Computed values

Within HSE06@PBE, a nanosheet of MoWSe4 in C2/m (2-layer-thick film) is found to have an E_vac − E_VBM of 5.16 eV.

The (110) surface of hawleyite (CdS) (12.6 Å slab) was studied in HSE06@PBE, where its E_vac − E_VBM equals 6.67 eV. In experiments on CdS (phase not stated), the ionisation energy is 6.7 eV (single crystal, (110) face, 1x1 surface).

Within PBE, Ge5STe4(010) in Cm (8.2 Å slab) is found to have an E_vac − E_VBM of 4.63 eV.

Within PW91, Ge5Si(010) in Imm2 (H-capped slab of thickness 12.1 Å) is found to have an E_vac − E_VBM of 4.38 eV.